Simulation summary

HSEsol run on Sn2HfSiO6 (R3), sheet, 2 layers (remark: doubtful) finished: ionization potential = 5.36 eV